Ti3VCrN5 (space group R3m) was studied in DFT-HSE06 (remark: doubtful), where its ΔE_f equals -1.51 eV per atom.